Simulation summary

Calculations on 90° Shockley partial dislocation with an Na interstitial in C (carbon) in #227 (Burgers vector 1/6⟨112⟩, line along ⟨110⟩, glide plane (111), core structure: glide set, with the double-period reconstruction, one defect per 10.1 Å of line) with r²SCAN (remark: this method missed its lab check in Si) yield a dislocation binding energy with the Fermi level at the middle of the band gap, positive if attractive, defect charge +1 in the bulk and 0 at the dislocation core of 7.47 eV, a binding energy to the dislocation in charge state +1 (positive = attractive) of 7.17 eV, a binding energy to the dislocation in charge state 0 (positive = attractive) of 8.48 eV and a binding energy to the dislocation in charge state -1 (positive = attractive) of 9.34 eV.